Simulation summary

| Formula | Symmetry | System | Method | Remark | Result |
|---|---|---|---|---|---|
| K2TlCl3 | Immm, no. 71 | biaxially strained by +1% in the (100) plane | SevenNet-0 (machine-learned potential) | - | elastic strain energy 0.509 meV atom⁻¹; average in-plane stress (σxx + σyy)/2 (tensile > 0) 0.236 GPa |
| SrPb2O2I2 | C2/m | +3% biaxial strain in the (001) plane | optB88-vdW | - | elastic strain energy 9.536 meV atom⁻¹; average in-plane stress (σxx + σyy)/2 (tensile > 0) 1.641 GPa |
| w-BN | - | uniaxial strain ∥ [11-20]: +2.4% | r²SCAN | - | elastic strain energy 9.332 meV atom⁻¹; uniaxial stress (tension positive) 21.20 GPa |
| MgZnTe2 | R3m, no. 160 | biaxially strained by +1.5% in the (0001) plane | PET-OMat-S (machine-learned potential) | - | elastic strain energy 3.062 meV atom⁻¹; average in-plane stress (σxx + σyy)/2 (tensile > 0) 1.002 GPa |
| CdAs2 | I4122, no. 98 | uniaxial strain ∥ [001]: +0.8% | r²SCAN | - | elastic strain energy 0.334 meV atom⁻¹; uniaxial stress (tension positive) 0.526 GPa |
| Al2BP3 | Imm2, no. 44 | biaxially strained by +1.5% in the (001) plane | PBEsol | - | elastic strain energy 4.030 meV atom⁻¹; average in-plane stress (σxx + σyy)/2 (tensile > 0) 2.483 GPa |
| coesite (SiO2) | C2/c | +2.4% biaxial strain in the (100) plane | PBEsol | - | elastic strain energy 7.853 meV atom⁻¹; average in-plane stress (σxx + σyy)/2 (tensile > 0) 4.464 GPa |
| GaAl2As2Sb | Imm2, no. 44 | biaxially strained by +2.4% in the (010) plane | PBEsol | - | elastic strain energy 11.50 meV atom⁻¹; average in-plane stress (σxx + σyy)/2 (tensile > 0) 3.069 GPa |
| MgZn2Se3 | I-4m2 | -3% biaxial strain in the (001) plane, other dimensions held | PET-OMat-S (machine-learned potential) | - | elastic strain energy 16.80 meV atom⁻¹; average in-plane stress (σxx + σyy)/2 (tensile > 0) -3.867 GPa |
| AgTaO3 | C2/m, no. 12 | biaxially strained by -1.6% in the (010) plane | r²SCAN | - | elastic strain energy 4.481 meV atom⁻¹; average in-plane stress (σxx + σyy)/2 (tensile > 0) -3.190 GPa |
| L12 MnNi3 | - | biaxially strained by +1.6% in the (001) plane | HSE12s | doubtful | elastic strain energy -54.13 meV atom⁻¹; average in-plane stress (σxx + σyy)/2 (tensile > 0) -5.554 GPa |
| Al2AsSb | P-4m2, no. 115 | ε_biax = +2.4% in the (001) plane, all other strains zero | PBEsol | - | elastic strain energy 12.10 meV atom⁻¹; average in-plane stress (σxx + σyy)/2 (tensile > 0) 2.998 GPa |
| 4H-SiC | P63mc, no. 186 | biaxially strained by -1.5% in the (10-10) plane | PET-OMAD-S (machine-learned potential) | - | elastic strain energy 7.972 meV atom⁻¹; average in-plane stress (σxx + σyy)/2 (tensile > 0) -8.367 GPa |
| HfZrO4 | Cmmm, no. 65 | ε_biax = +1.5% in the (100) plane, all other strains zero | PBEsol | - | elastic strain energy 9.777 meV atom⁻¹; average in-plane stress (σxx + σyy)/2 (tensile > 0) 8.306 GPa |
| NaAgF6 | R-3, no. 148 | uniaxial strain ∥ [1-100]: +2% | r²SCAN | - | elastic strain energy 0.219 meV atom⁻¹; uniaxial stress (tension positive) 0.253 GPa |
| wurtzite BP | P63mc, no. 186 | +1.6% strain along [0001], no Poisson relaxation | PET-OMAD-S+D3(BJ) (machine-learned potential) | - | elastic strain energy 3.928 meV atom⁻¹; uniaxial stress (tension positive) 6.682 GPa |
| Al2Se2Te | I41md, no. 109 | -4.5% strain along [100], no Poisson relaxation | r²SCAN | - | elastic strain energy 12.41 meV atom⁻¹; uniaxial stress (tension positive) -3.176 GPa |
| AgNO3 | R-3c, no. 167 | sheared by +3% between the [0001] and [11-20] axes | PBEsol | - | elastic strain energy 0.376 meV atom⁻¹; τ 0.314 GPa |
| ilmenite ZnSnO3 | - | uniaxial strain ∥ [0001]: +3.6% | rigid-ion Morse (force field) | - | elastic strain energy 8.694 meV atom⁻¹; uniaxial stress (tension positive) 6.757 GPa |
| Na2AgCl3 | Immm, no. 71 | biaxially strained by -2% in the (001) plane | PBEsol | - | elastic strain energy 2.768 meV atom⁻¹; average in-plane stress (σxx + σyy)/2 (tensile > 0) -1.056 GPa |
| V2MoO8 | Cmm2, no. 35 | uniaxial strain ∥ [100]: +1% | MACE-MPA-0 (machine-learned potential) | - | elastic strain energy 0.814 meV atom⁻¹; uniaxial stress (tension positive) 1.868 GPa |
| Hf2SnS2Se4 | P3m1, no. 156 | +2% strain along [11-20], no Poisson relaxation | rVV10 | - | elastic strain energy 3.445 meV atom⁻¹; uniaxial stress (tension positive) 2.145 GPa |
| CaNiF6 | R-3, no. 148 | +4.5% strain along [1-100], no Poisson relaxation | LDA | - | elastic strain energy 6.426 meV atom⁻¹; uniaxial stress (tension positive) 3.815 GPa |
| AlSiCN | P3m1, no. 156 | uniaxial strain ∥ [11-20]: -1.6% | AM05 | - | elastic strain energy 3.462 meV atom⁻¹; uniaxial stress (tension positive) -6.591 GPa |